Computed values

Crystal, Case, Functional, Remark, Result
Ru(0001) (clean surface), "reaction HfCl4 → HfCl3* + Cl* at a full inhibitor layer of butylsilane (bound by SiH3(nBu) → SiC4H10* + H2; 6.3 per nm²), less one molecule per cell,, 1.57 nm² cell", rev-vdW-DF2//r2SCAN+rVV10, "not checked against measurements; the inhibitors move aside, over an unknown barrier; the reference layer relaxed to a lower form; the top may be a constrained point on the way into the layer", "E_TS − E(separated reactants) 2.27 eV; change in transition-state energy on inhibition, inhibited minus uninhibited, most favourable site on each surface 4.59 eV"
amorphous HfO2 surface bearing 6.7 OH groups per nm², "reaction O-H* + LaCp3 → O-La(C5H5)2* + CpH (LaCp3 = tris(cyclopentadienyl)lanthanum) at a full inhibitor layer of butanethiol (bound by BuSH + OH* → C4H9S* + H2O; 3.3 per nm²), 1.19 nm² cell", HSE06-D3(BJ)//r2SCAN+rVV10, "not checked against measurements; one patch of a glass that a learned potential made; the inhibitors move aside, over an unknown barrier", "E_TS − E(separated reactants) 0.71 eV; energy barrier with respect to the adsorbed state 1.91 eV; change in transition-state energy on inhibition, inhibited minus uninhibited, most favourable site on each surface 2.05 eV; final-state energy with products adsorbed, relative to reactants at infinite separation 0.31 eV; ΔE, separated reactants → separated products 0.33 eV"
W(110) (clean surface), "reaction Hf(NMe2)4 → C8H23HfN4* + H* (by C-H scission; Hf(NMe2)4 = tetrakis(dimethylamido)hafnium) at a full inhibitor layer of (tert-butyl)(dimethylamino)dimethylsilane (bound by SiMe2(tBu)(NMe2) → SiC8H20N* + ½ H2; 2.0 per nm²), less one molecule per cell,, 1.48 nm² cell", r2SCAN+rVV10, not checked against measurements; an unconfirmed saddle, "E_TS − E(separated reactants) -0.72 eV; energy barrier with respect to the adsorbed state 0.45 eV; change in transition-state energy on inhibition, inhibited minus uninhibited, most favourable site on each surface 2.90 eV"
amorphous SiO2 with 4.1 OH per nm², "reaction Mo(MeCp)(CO)2(NO) → Mo(MeCp)(CO)(NO)* + CO (Mo(MeCp)(CO)2(NO) = dicarbonyl(methylcyclopentadienyl)(nitrosyl)molybdenum) at a full inhibitor layer of (dimethylamino)trimethylsilane (bound by SiMe3(NMe2) + H* → SiC3H9* + C2H7N; 2.8 per nm²), less one molecule per cell,, 1.45 nm² cell", rev-vdW-DF2//r2SCAN+rVV10, not checked against measurements; an unconfirmed saddle; one patch of a glass that a learned potential made; the slab has a lower form, "E_TS − E(separated reactants) 1.23 eV; energy barrier with respect to the adsorbed state 1.89 eV; change in transition-state energy on inhibition, inhibited minus uninhibited, most favourable site on each surface 0.33 eV"
clean (100)-oriented TiN surface, "reaction [CH3O3S]* + MoO2Cl2 → Cl* + [CH3O3S]MoO2Cl* at a full inhibitor layer of methanesulfonic acid (bound by MeSO3H → CH3SO3* + ½ H2; 5.6 per nm²), 1.78 nm² cell", r2SCAN+rVV10, "not checked against measurements; from a constrained structure, not a true saddle", E_TS − E(separated reactants) 3.97 eV
bare Cu(111), "reaction Cu(hfac)2 → Cu(hfac)* + hfac* (Cu(hfac)2 = bis(hexafluoroacetylacetonato)copper) at a full inhibitor layer of aniline (bound by aniline → C6H6N* + ½ H2; 5.4 per nm²), 1.48 nm² cell", rev-vdW-DF2//r2SCAN+rVV10, "not checked against measurements; a lower path may exist; an inhibitor lifts off the surface, over an unknown barrier; from a constrained structure, not a true saddle; includes a rearrangement of the surface; the inhibitors move aside, over an unknown barrier", "E_TS − E(separated reactants) 5.94 eV; change in transition-state energy on inhibition, inhibited minus uninhibited, most favourable site on each surface 7.27 eV"